[r²SCAN+rVV10 on r²SCAN geometries] titanium(III) nitride (No. 225), cleavage through a sheet of S on N sites in the (100) plane, 1 S per 4 primitive 2D cells (2.79 nm⁻²), neutral cell, cleavage plane between layers 2.12 Å apart, both faces expose Ti and N (remark: not checked against measurements): change in rigid work of separation per S atom relative to the pure crystal = -1.29 eV, ideal cleavage strength (rigid separation, estimated at the opening where the r2SCAN stress peaks) = 29.2 GPa, relative change in peak traction compared with the pure crystal, estimated at the r2SCAN peak opening = -14.1 %